DFT results

Compound	Case	Theory	Remark	Segregation energy from a substitutional site in bulk Cu (negative if bound) [eV]
Pd solute at the Σ9(221)[1-10] STGB in fcc Cu	substitutional at the most open Cu site, one solute per 0.77 nm²	r2SCAN	this method missed its lab check	-0.07